First-principles data

PBEsol run on NaNb3O8 (Pmmn), Cl substituting for O (site 4 of 5), 1 in 32 (remark: doubtful) finished: net spin magnetization integrated over the cell = 0.333 μ_B, maximum spin magnetic moment on a single atom = 0.041 μ_B
PBEsol run on Co2TiSc, (110) slab, about 8 Å thick, with magnesium in place of the outermost scandium finished: average DOS within approximately ±0.2 eV of the Fermi level = 0.918 states/eV per atom